α-Si3N4 in P31c, Zn on Si's site, on the 6c site with 4 N neighbours at a mean 1.73 Å / r2SCAN / nearest-neighbour distance dNN of Zn (neighbour: N), charge 0 1.88 Å / displacement of Zn from the lattice site in charge state 0 0.02 Å / nearest-neighbour distance dNN of Zn (neighbour: N), charge -1 1.89 Å / displacement of Zn from the lattice site in charge state -1 0.04 Å / nearest-neighbour distance dNN of Zn (neighbour: N), charge -2 1.92 Å / displacement of Zn from the lattice site in charge state -2 0.04 Å
yttrium aluminum nitride YAl₃N₄ in Cm, Znᵢ center, ordered phase of the alloy / r2SCAN (remark: this charge state isn't settled) / nearest-neighbour distance dNN of Zn (neighbour: N), charge +2 2.05 Å / nearest-neighbour distance dNN of Zn (neighbour: N), charge +1 2.09 Å / nearest-neighbour distance dNN of Zn (neighbour: N), charge 0 2.10 Å / nearest-neighbour distance dNN of Zn (neighbour: N), charge -1 1.86 Å
indium mononitride, Zn_In center / r2SCAN / nearest-neighbour distance dNN of Zn (neighbour: N), charge 0 2.04 Å / displacement of Zn from the lattice site in charge state 0 0.02 Å / nearest-neighbour distance dNN of Zn (neighbour: N), charge -1 2.06 Å / displacement of Zn from the lattice site in charge state -1 0.01 Å
Si2ON2 in Cmc21, interstitial Zn / DD-RSH-CAM / nearest-neighbour distance dNN of Zn (neighbour: N), charge +2 2.20 Å / nearest-neighbour distance dNN of Zn (neighbour: N), charge +1 2.44 Å / nearest-neighbour distance dNN of Zn (neighbour: O), charge 0 2.56 Å / nearest-neighbour distance dNN of Zn (neighbour: O), charge -2 2.54 Å / nearest-neighbour distance dNN of Zn (neighbour: Si), charge -4 2.54 Å
Al₇BN₈ in Cm, Znᵢ center, ordered phase of the alloy / HSE06 / nearest-neighbour distance dNN of Zn (neighbour: N), charge +2 1.91 Å / nearest-neighbour distance dNN of Zn (neighbour: B), charge 0 1.90 Å
ordered Sc₀.₁₂₅Al₀.₈₇₅N in Cm, Zn_Sc center, ordered phase of the alloy / DD-RSH-CAM (remark: this charge state isn't settled) / nearest-neighbour distance dNN of Zn (neighbour: N), charge +3 1.85 Å / displacement of Zn from the lattice site in charge state +3 0.46 Å / nearest-neighbour distance dNN of Zn (neighbour: N), charge +1 1.91 Å / displacement of Zn from the lattice site in charge state +1 0.12 Å